Computed values

[DFT (r2SCAN)] La8Si5Sb (I-4): electrons per atom (filled shells, Sb 5s) = 1.5, band centre from the Fermi level (filled shells, Sb 5s) = -9.33 eV, electrons per atom (filled shells, Sb 5p) = 3.6, band centre from the Fermi level (filled shells, Sb 5p) = -2.57 eV
[DFT (r2SCAN)] Zn3Ni5 (Cmmm): electrons per atom (filled shells, Ni 3d) = 9.0, band centre from the Fermi level (filled shells, Ni 3d) = -1.69 eV, electrons per atom (filled shells, Zn 3d) = 10, band centre from the Fermi level (filled shells, Zn 3d) = -7.29 eV
[DFT (r2SCAN)] LaPt2Zn3 (P6/mmm): electrons per atom (filled shells, La 5d) = 2.5, band centre from the Fermi level (filled shells, La 5d) = -2.68 eV, electrons per atom (filled shells, La 4f) = 0.2, band centre from the Fermi level (filled shells, La 4f) = -2.38 eV, electrons per atom (filled shells, Pt 5d) = 9.2, band centre from the Fermi level (filled shells, Pt 5d) = -3.34 eV
[DFT (r2SCAN)] half-Heusler SnPtTi: electrons per atom (filled shells, Ti 3d) = 2.8, band centre from the valence band top (filled shells, Ti 3d) = -1.69 eV, electrons per atom (filled shells, Pt 5d) = 8.9, band centre from the valence band top (filled shells, Pt 5d) = -3.99 eV, electrons per atom (filled shells, Sn 5s) = 1.4, band centre from the valence band top (filled shells, Sn 5s) = -7.69 eV